Simulation summary

| crystal | case | functional | remark | mean F-Si ICOHP (added F bonded to 1 Si) [eV] | mean F-Si bond order ICOBI (added F bonded to 1 Si) |
|---|---|---|---|---|---|
| hydroxylated α-quartz SiO₂(0001) (9.7 geminal silanols/nm²) after adsorption of 5.6 HF/nm² | 1.44 nm² cell | r²SCAN+rVV10 | from a provisional projection | -8.35 | 0.60 |
| 4H-SiC(0001), with one H on each top Si atom, after replacing 9.2 H per nm² by F | 0.98 nm² cell | r²SCAN+rVV10 | a rebuilt layer, which a real surface needn't reach; from a provisional projection; on the hexagonally stacked one of this polytype's two terraces | -8.94 | 0.68 |
| mono-H-terminated Si(100)-(2×1) (one H bonded to each dimer atom) following adsorption of 1.7 HF per nm² | 1.18 nm² cell | r²SCAN+rVV10 | a rebuilt layer, which a real surface needn't reach; from a provisional projection | -8.24 | 0.66 |
| restructured a-Si₃N₄ with NH₂ and NH groups after substituting F for 2.6 NH₂ groups per nm² | 1.16 nm² cell | r²SCAN+rVV10 | from a provisional projection; one patch of a glass that a learned potential made | -8.62 | 0.64 |
| Si0.5Ge0.5(100), with OH on each dimer's Si and H on its Ge, on alternate sides of the row, after replacing 2.4 OH per nm² by F | 1.23 nm² cell | r²SCAN+rVV10 | from a provisional projection; one random arrangement of the alloy | -8.03 | 0.66 |
| initially bare CoSi2(111), ending in a Si-Co-Si trilayer, after adsorbing 3.6 F per nm² | 1.10 nm² cell | r²SCAN+rVV10 | from a provisional projection | -7.97 | 0.63 |